| crystal | space group | case | functional | remark | result |
|---|---|---|---|---|---|
| CoSi2 (cobalt disilicide) | Fm-3m | cleavage fracture on a (111) plane decorated with Cu_Co substitutional defects, fluorite-type structure, 2.05 Cu per nm² (1 per 4 primitive surface cells), charge-neutral cell, cleaved between atomic planes 1.53 Å apart, Si-terminated on both sides | r²SCAN+rVV10 on r²SCAN geometries | not checked against measurements | change in the rigid work of separation per Cu atom (from the pure crystal's) -0.47 eV; peak traction (in rigid separation, estimated at r2SCAN's peak opening) 30.9 GPa; relative change in the peak traction (from the pure crystal's, estimated at r2SCAN's peak opening) -3.0 % |
| sinoite (disilicon dinitride oxide) | - | P–Al complex (P_{Si}–Al_{Si}), charge +1, spin 1/2, about C1 symmetry, nucleus: O with 2 Si at 1.61 to 1.64 Å, 2.65 Å from the atom with the most spin | DFT-HSE06 | - | isotropic ¹⁷O hyperfine coupling a -10.7 MHz; axial ¹⁷O hyperfine coupling b (A∥ = a + 2b) -4.71 MHz; quadrupole coupling eQVzz/h of ¹⁷O -5.12 MHz; field-gradient asymmetry η 0.24; net spin on the atom (in its Voronoi cell) 0.024 electrons; net s spin on the atom (in its PAW sphere) 0.001 electrons |
| a-InGaZnO4 (low density, 5.53 g/cc) | - | Zn atom (neighbours O at 1.87 and 1.98 Å; H at 1.59 Å; nearest metal Zn at 2.64 Å; 1.59 Å from the defect) at an O vacancy holding one H (charge -1; as H on metal; the missing O was bonded to 1 Ga and 2 Zn; nearest metals Zn at 1.2 Å, Zn at 1.8 Å, Ga at 1.9 Å, Zn at 3.3 Å and Ga at 3.8 Å) | LAK ΔSCF on r²SCAN geometries | not checked against measurements; a learned potential made the glass; it may ionize in a larger cell; metals trap two of the electrons, and in HSE06 such forms are almost never as stable as charge +1; without the cell's charged background, about 0.2 eV higher per unit of positive charge | core-level Zn 2p binding-energy shift (relative to its element's mean in the defect-free film) 0.16 eV |
| a shorted capacitor of wurtzite Al0.67Sc0.33N (0001) between Pt(111) electrodes | - | 8 cation planes thick, ordered alloy with zigzag chains of the rarer cation, fcc Pt strained to fit the film, single domain, with In in place of all the outermost cations at its top interface, polarized away from the top interface | r²SCAN+rVV10 | the same calculation in HSE06 missed its lab check; an interface reacted | electron barrier (interface that the polarization points away from) 2.52 eV; electron barrier (interface that the polarization points toward) 2.05 eV; hole barrier (interface that the polarization points away from) 0.65 eV; hole barrier (interface that the polarization points toward) 1.12 eV |
| one fluorine atom on suspended monolayer 1H-WS2 with a single top-side sulfur vacancy | - | as landed from underneath | RPBE-D3(0) on r²SCAN+rVV10 geometries | - | net spin moment 1 μB |
| GaN (gallium(III) nitride) | - | vacancy–In complex (Vac_{Ga}–In_{Ga}), charge -2, spin 1/2, about Cs symmetry, nucleus: In with 4 N at 2.07 to 2.17 Å, part of the defect, 2.07 Å from the atom with the most spin | DFT-HSE06 | the isotropic part lacks core polarization | principal ¹¹⁵In hyperfine value (smallest in size) -157 MHz; principal ¹¹⁵In hyperfine value (middle in size) -160 MHz; principal ¹¹⁵In hyperfine value (largest in size) -168 MHz |
| amorphous multicomponent oxide with In, Ga and Zn cations in a mole ratio of 4:1:1 | - | O atom (bonded to 2 In and 1 Ga; 3.08 Å from the defect) at an O vacancy holding one H (charge +1; as H on metal; the missing O was bonded to 3 In; nearest metals In at 2.1 Å, In at 2.3 Å, In at 2.5 Å, In at 3.1 Å and In at 3.2 Å) | HSE06 on r²SCAN geometries | such values missed their lab check; a learned potential made the glass | quadrupole coupling C_Q of ¹⁷O 6.33 MHz |
| the aqueous equilibrium [Ba(C2H7O7P2)(H2O)6]⁺ + H2O ⇌ [Ba(C2H6O7P2)(H2O)7] + H⁺ | - | ligand, in any protonation state: 1-hydroxyethane-1,1-diphosphonate | ωB97M-V/SMD//B3LYP-D4 with no outer waters and a literature proton hydration energy | this method missed its lab check; the method's mean absolute error on like measurements is 4.1 log units | pKa at 25 °C 1.4; standard Gibbs energy of reaction at 25 °C 7.9 kJ/mol |
| gaseous Hf(NH2)2(NMe2) | - | name: diamido(dimethylamido)hafnium | G0W0@ωB97X-D3(BJ)//ωB97X-D3(BJ) | not checked against measurements | binding energy of occupied level 13 (counted from the highest, with levels of like energy grouped) 15.9 eV; binding energy of occupied level 14 (counted from the highest, with levels of like energy grouped) 15.9 eV; binding energy of occupied level 15 (counted from the highest, with levels of like energy grouped) 19.9 eV; binding energy of occupied level 16 (counted from the highest, with levels of like energy grouped) 22.9 eV; binding energy of occupied level 17 (counted from the highest, with levels of like energy grouped) 25.4 eV; binding energy of occupied level 18 (counted from the highest, with levels of like energy grouped) 27.1 eV |
| Pd located at the Σ5 (001) twist grain boundary of bcc Mo | - | one impurity atom per 0.99 nm² | DFT-r2SCAN | only its sign was checked against measurements | Rice-Wang change in the work of separation per solute atom (negative if embrittling) (solute left where the cleavage finds it) -0.82 eV; change in the work of separation per area (solute left where the cleavage finds it) -0.13 J/m² |
| Ru (ruthenium metal) | P63/mmc | cleavage fracture on a (0001) plane decorated with Cu_Ru substitutional defects, 15.79 Cu atoms/nm² (1 per primitive in-plane cell), charge-neutral supercell, cleaved between atomic layers 2.13 Å apart | PBEsol on rescaled r²SCAN geometries | not checked against measurements | change in the rigid work of separation per Cu atom (from the pure crystal's) -0.81 eV; peak traction (in rigid separation, estimated at r2SCAN's peak opening) 28.3 GPa; relative change in the peak traction (from the pure crystal's, estimated at r2SCAN's peak opening) -31.3 % |
| α-cristobalite SiO2(101) with a single-silanol density of 4.9 nm⁻² | - | band of the torsion of OH bonded to Zr (one mode per cell) at the reacting site after the step Zr-O-H* + HfCl4 → Zr-O-HfCl3* + HCl (earlier: ZrCl4 binds at O-H and loses Cl as HCl, then H2O replaces the grafted group's Cl with OH, releasing HCl (three times)), cell covering 1.6 square nanometres | DFT-PBEsol | not checked against measurements; the product may have lower forms; less sure, as it couples to atoms that were held; rough, from few k-points | infrared intensity (per cell, summed over both in-plane directions) 44 km/mol |
| amorphous multicomponent oxide with In, Ga and Zn cations in a mole ratio of 2:1:3 | - | O atom (bonded to 3 In and 1 Zn; 1.81 Å from the defect) at interstitial H (charge -1; as a hydroxyl; nearest metals Zn at 2.3 Å, Zn at 2.4 Å, Zn at 2.5 Å, Zn at 2.6 Å and In at 2.8 Å) | LAK on r²SCAN geometries | such values missed their lab check; a learned potential made the glass; metals trap two of the electrons, and in HSE06 such forms are almost never as stable as charge +1; includes a lasting rearrangement of the glass; the sign means little, as η is near 1 | quadrupole coupling C_Q of ¹⁷O -1.79 MHz |
| aqueous Ge(OH)-OGeOH + HF reaction (Ge–O cleavage, GeO cluster model) | - | explicit solvation by 3 further H2O, 1 mol dm⁻³ etchant, by an associative mechanism | ωB97M-V/SMD//B3LYP-D4 | this method missed its lab check | Gibbs energy of the reactant complex relative to the separated reactants (25 °C) 24.5 kJ/mol; Gibbs energy of the first intermediate relative to the separated reactants (adduct, 25 °C) -31.1 kJ/mol; Gibbs energy of the second transition state relative to the separated reactants (2 H transfers, 25 °C) -7.5 kJ/mol; Gibbs energy of the second intermediate relative to the separated reactants (adduct, 25 °C) -19.2 kJ/mol; Gibbs energy of the third transition state relative to the separated reactants (H transfer, 25 °C) -18.4 kJ/mol; Gibbs energy of the third intermediate relative to the separated reactants (adduct, 25 °C) -24.0 kJ/mol |
| 4H-carborundum | - | vacancy–Ti complex (Vac_{Si}–Ti_{Si}), Si(h) and Si(k) sites, total magnetization 3 μ_B (q = -1) and 2 μ_B (q = -2) | r²SCAN + one-dimensional multiphonon theory with HSE06 coupling | the same atoms are lower as another defect; the spin is unsure; other routes probably dominate; such values missed their lab check badly, and real capture can be far faster | direct multiphonon capture cross-section at 300 K (electron capture at charge -1) 7.1e-21 cm²; direct multiphonon capture cross-section at 300 K (hole capture at charge -2) 1.9e-24 cm² |
| the gas-phase dissociation Ta(OEt)2 → Ta(OEt) + OEt | - | - | CCSD(T)//ωB97X-D3(BJ) | not checked against measurements; a ground state's spin is unsure; spin-contaminated; a structure keeps a stray imaginary mode | bond dissociation energy at 0 K 5.46 eV |
| V_O–NH complex near the o-Hf0.5Zr0.5O2(100)/a-Al2O3 interface | - | in the amorphous Al2O3, 0.0 Å away from interface 1 | TASK | one site in one model; the glass itself may hold the carrier; the passivant doesn't stay bonded at the defect; the same calculation in HSE06 missed its lab check | transition level above valence band of orthorhombic Hf0.5Zr0.5O2 (+4/+3) 0.52 eV; transition level above valence band of orthorhombic Hf0.5Zr0.5O2 (+3/+2) 0.91 eV |
| zinc-blende ZnS | - | Ta dopant on a Zn site | DFT-HSE06 | spin-orbit coupling matters here, and is left out; less sure for a partly filled d or f shell; the host's gap may be too narrow | transition level above valence band (+3/+2) 0.67 eV; transition level below conduction band (+3/+2) 2.70 eV; transition level above valence band (+2/+1) 1.22 eV; transition level below conduction band (+2/+1) 2.16 eV; transition level above valence band (+1/0) 2.95 eV; transition level below conduction band (+1/0) 0.43 eV |
| an O vacancy with added H near the interface of amorphous La2O3 on amorphous SiO2 | - | 0.3 Å into the amorphous SiO2 from interface 1 | HISS | one site in one model; not checked against measurements | binding energy (positive if bound) relative to a free H atom (charge +1 before and after) 4.13 eV; binding energy (positive if bound) relative to a free H atom (charge 0 before and after) 1.84 eV; binding energy (positive if bound) relative to a free H atom (Fermi level at mid-gap of amorphous La2O3) 3.63 eV |
| the sublimation Ag3(C5HF6N2)3(s) → Ag3(C5HF6N2)3(g) (C5HF6N2 has SMILES FC(F)(F)c1cc(C(F)(F)F)[n-]n1) | - | molecular crystal, space group P-1, 2 formula units per primitive cell, an ordered model of a disordered crystal | PBE0-D4//rev-vdW-DF2 | the same calculation in rev-vdW-DF2 missed its lab check on differences between like compounds | static sublimation energy (no vibrations) 157.4 kJ/mol; sublimation enthalpy at 298 K 152.3 kJ/mol; D4 dispersion part of the static sublimation energy 194.3 kJ/mol |
| a 6-atom Pt cluster on monolayer MoSe2 | - | unreacted with the surface | DFT-PBEsol | the same calculation in r2SCAN+rVV10 missed its lab check; the program warned about an electronic state | energy of the heaped or upright form less the flat-lying form -1.05 eV |
| amorphous oxide of In and Zn in the atomic ratio 5:1 | - | O atom (bonded to 3 In and 1 Zn; 3.28 Å from the defect) at interstitial H (charge -1; as a hydroxyl; nearest metals Zn at 2.3 Å, Zn at 2.6 Å, In at 2.7 Å, In at 2.7 Å and In at 3.0 Å) | HSE06 on r²SCAN geometries | such values missed their lab check; a learned potential made the glass; it may ionize in a larger cell; metals trap two of the electrons, and in HSE06 such forms are almost never as stable as charge +1; includes a lasting rearrangement of the glass; the sign means little, as η is near 1 | quadrupole coupling C_Q of ¹⁷O 1.36 MHz |
| gas-phase dissociative ionization e⁻ + Mo(PhEt) → Mo + PhEt⁺ + 2 e⁻ | - | PhEt: ethylbenzene | CCSD(T)//ωB97X-D3(BJ) | not checked against measurements; a large triples correction | thermochemical threshold energy at 0 K 10.13 eV |
| PF adsorbed on tetragonal MoSi2(110) with mixed Mo/Si termination | - | - | rev-vdW-DF2 | - | shortest bond from adsorbate P to surface Si 2.22 Å; shortest bond from adsorbate P to surface Mo 2.73 Å; F-P bond length within the adsorbate 1.63 Å |